2-QL In2Te3 film (α-In2Se3 prototype) with AbBcA–BaCcB stacking and an octahedral–octahedral interface, sites lettered from the bottom, anions in capitals by DFT-LDA (remark: not checked against measurements; a layer's own planes slip at some shifts, so it may keep its form only by symmetry) → interlayer distance between facing atomic planes 2.834 Å, potential step ΔV (upper minus lower vacuum) 79.6 mV, rigid-layer shear (C) mode frequency 13.8 cm^-1, interlayer breathing frequency ωLB in the rigid-layer model 22.4 cm^-1, site-averaged interlayer electrostatic potential difference φ_upper − φ_lower 82.3 mV
Ga2SeTe (GaSe structure) bilayer, AbbA BaaB, layers ordered Se-Ga-Ga-Te then Te-Ga-Ga-Se going up, sites lettered from the bottom, anions in capitals by DFT-LDA (remark: not checked against measurements) → interlayer distance between facing atomic planes 3.340 Å, rigid-layer shear (C) mode frequency 14.7 cm^-1, interlayer breathing frequency ωLB in the rigid-layer model 25.1 cm^-1
bilayer of BiTeI (Te-Bi-I from the bottom) in AbC AbC stacking, sites lettered from the bottom, anions in capitals by r2SCAN+rVV10 → interlayer distance between facing atomic planes 3.290 Å, rigid-layer shear (C) mode frequency 11.6 cm^-1, interlayer breathing frequency ωLB in the rigid-layer model 20.5 cm^-1
a bilayer of MoSiGeN4 (N-Si-N-Mo-N-Ge-N from the bottom) in AbBcBbA BcCaCcB stacking, sites lettered from the bottom, anions in capitals by r2SCAN+rVV10 → interlayer distance between facing atomic planes 2.939 Å, rigid-layer shear (C) mode frequency 17.0 cm^-1, interlayer breathing frequency ωLB in the rigid-layer model 31.2 cm^-1
two-layer MgBr2 with antiparallel alignment and atomic planes ordered AbC AcB from bottom to top, sites lettered from the bottom, anions in capitals by DFT-LDA (remark: not checked against measurements) → interlayer distance between facing atomic planes 3.138 Å, potential step ΔV (upper minus lower vacuum) 0.3 mV, rigid-layer shear (C) mode frequency 14.9 cm^-1, interlayer breathing frequency ωLB in the rigid-layer model 31.8 cm^-1, site-averaged interlayer electrostatic potential difference φ_upper − φ_lower -0.4 mV
heterobilayer of SnSSe over SnSe2, stacked AbC AcB, with atomic planes S, Sn, Se from the bottom up in the upper layer, sites lettered from the bottom, anions in capitals, strained to a common lattice by r2SCAN+rVV10 (remark: not checked against measurements) → interlayer distance between facing atomic planes 3.077 Å, potential step ΔV (upper minus lower vacuum) 250.2 mV, rigid-layer shear (C) mode frequency 16.3 cm^-1, interlayer breathing frequency ωLB in the rigid-layer model 27.8 cm^-1, net number of electrons transferred per unit area from the lower layer to the upper layer 1.66 ×10¹² cm⁻²
antiparallel bilayer of GaSe-type InS on ZrSe2 in AbC AccA stacking, sites lettered from the bottom, anions in capitals, strained to a common lattice by DFT-LDA (remark: not checked against measurements) → interlayer distance between facing atomic planes 2.855 Å, potential step ΔV (upper minus lower vacuum) -14.8 mV, rigid-layer shear (C) mode frequency 16.0 cm^-1, interlayer breathing frequency ωLB in the rigid-layer model 32.8 cm^-1
antiparallel CdCl2/ZrSe2 heterobilayer with AbC AcB stacking (CdCl2 on top), sites lettered from the bottom, anions in capitals, strained to a common lattice by optB86b-vdW (remark: not checked against measurements; sensitive to the choice of valence shells) → interlayer distance between facing atomic planes 3.039 Å
R-type (parallel) bilayer GaSe with the stacking sequence AbbA BccB, under a vertical pressure of 8 GPa, sites lettered from the bottom, anions in capitals by optB86b-vdW (remark: not checked against measurements; sensitive to the choice of valence shells) → interlayer distance between facing atomic planes 2.545 Å
bilayer of GaSe-type GaInSe2 (Se-In-Ga-Se from the bottom) on ZrSe2 in AbC AccA stacking, sites lettered from the bottom, anions in capitals, strained to a common lattice by DFT-LDA (remark: not checked against measurements) → interlayer distance between facing atomic planes 2.896 Å, potential step ΔV (upper minus lower vacuum) 347.1 mV, rigid-layer shear (C) mode frequency 15.2 cm^-1, interlayer breathing frequency ωLB in the rigid-layer model 31.8 cm^-1